{"compound": "BeMg2SeTe2", "space_group": "Imm2", "system": "-1.2% biaxial strain in the (010) plane", "method": "PBEsol", "cell volume per atom [Å3/atom]": 27}
{"compound": "Pb2Cd2BeSe5", "space_group": "Cm", "method": "PBEsol", "calculated bandgap energy [eV]": 1.0}
{"compound": "Ti3Ni2Al", "space_group": "P4/mmm", "method": "HSE06", "calculated bandgap energy [eV]": 0.0}
{"compound": "beta-tridymite SiO2", "system": "+1.2% shear strain between [1-100] and [0001]", "experiment": "unstrained SiO2 (α-quartz, P3121): band gap 8.9 eV", "method": "HSE06", "calculated bandgap energy [eV]": 7.2}